Computed values

## α-cristobalite SiO2(101) with 4.9 single silanols per nm², reaction O-Sn(NMe2)3* → O-Sn(NMe2)(NMeCH2)* + HNMe2 (hydrogen transfer between ligands; following O-H* + Sn(NMe2)4 → O-Sn(NMe2)3* + HNMe2; the grafted Sn is bonded to one O of the surface), 1.63 nm² cell
r²SCAN+rVV10 results
qB(reacting Sn, TS): 2.21 e
qB(reacting C, TS): -0.11 e
qB(reacting H, TS): 0.43 e
qB(reacting N, TS): -1.19 e

## NH₂/NH-terminated β-Si₃N₄(0001) (6.0 NH₂/nm², 6.0 NH/nm²), etch step (*N)2(*NH)SnF + HF(g) → (*N)2SnF2···*NH2 (HF adding across the Sn-N back bond (to *NH); Sn in place of the reacting Si atom), periodic slab with a lateral area of 1.50 nm²
r²SCAN+rVV10 results
remark: the saddle may be that of another motion; charges from the smooth valence density
AIM atomic charge of the reacting Sn at the TS geometry: 2.29 e
AIM atomic charge of the reacting N at the TS geometry: -1.76 e
AIM atomic charge of the reacting F at the TS geometry: -0.80 e
AIM atomic charge of the reacting H at the TS geometry: 0.70 e